Ni5PtRh2 (I4/mmm) by PBEsol (remark: doubtful: the cell and its end members may not have kept one structure) → mixing energy relative to Ni3Rh and Pt3Rh in the Pm-3m structure -8.167 meV/atom